Calculated properties

When Al$_4$AsBi$_5$Ga$_2$ (P3m1, No. 156) ((11$\bar{2}$0) plane strained biaxially by -2%) is calculated with r²SCAN, the E$_{strain}$ is 7.317 meV/atom and the average in-plane stress (tensile positive) is -2.000 GPa.
We ran r²SCAN on Al$_3$Np (Pm$\bar{3}$m, No. 221) (remark: not the ground state) and found that its density of states N(E) averaged over approximately E$_F$ ± 0.2 eV is 1.010 states/eV per atom, its average v$_F$ is 2.556 10⁵ m/s, its electron spin polarization in an energy window around E$_F$ is 59.61 % and its highest spin moment of any atom is 3.411 μB. Measurements on it find an ordered moment of 1.2 μB (AuCu3 type, for Np, neutron diffraction or Mössbauer).
We ran LDA on InN$_2$Sc (P$\bar{3}$m1, No. 164) and found that its m$_e$* is 0.19 m0.
We ran vdW-DF-C09 on C$_6$H$_{18}$Cr$_2$N$_{12}$ (R$\bar{3}$, No. 148) (uniaxial strain ∥ [1$\bar{1}$00]: +1.6%) and found that its highest spin moment of any atom is 2.853 μB.
We ran r²SCAN on O$_8$SiZr$_3$ (I$\bar{4}$2m, No. 121) and found that its E$_{form}$ is -3.54 eV atom⁻¹.
When MnS$_4$Se$_2$V$_2$ (P3m1, No. 156) is calculated with PBEsol+DMFT, the max. long-lived d moment (PM state) is 1.679 μB and the instantaneous d-shell moment (maximum over sites) is 2.459 μB.
When Ag$_2$Al$_2$Cu (I4/mmm, No. 139) is calculated with GGA-PBEsol, the bulk modulus K is 111 GPa.
We ran LDA on CdS$_2$Zn (P3m1, No. 156) ((0001) plane strained biaxially by -1%) and found that its average volume per atom is 21.2 Å³/atom.
When AgCu$_5$Ni$_2$ (C2/m, No. 12) (uniaxial strain ∥ [001]: +2%) is calculated with HSE, the density of states N(E) averaged over approximately E$_F$ ± 0.2 eV is 0.247 states/eV per atom, the electron spin polarization in an energy window around E$_F$ is -13.53 % and the highest spin moment of any atom is 0.877 μB.
We ran GGA-PBEsol on Gd4PtHg2Ga (Pmmm) (-1.5% uniaxial strain along [010]) and found that its maximum distance from Gd to its first-shell neighbors is 3.619 Å and its mean transverse strain ε$_{trans}$ is 0.560 %.
We ran HSE on As$_2$Mg (Cmce, No. 64) (in the MgP$_2$ lattice) and found that its computed E$_g$^dir is 0.781 eV.
When Y5S6 (C2/m) is calculated with r²SCAN, the cell length a is 6.761 Å, the lattice parameter b is 11.70 Å, the c is 6.737 Å, the ρ$_{calc}$ is 4.212 g cm⁻³, the average nearest-neighbour interatomic distance is 2.743 Å and the β (conventional cell) is 109.5 deg.